Computed values

With HSE06, we obtain for CaLaMnNbO6 (Pc) a calculated direct gap E_g^dir of 3.30 eV.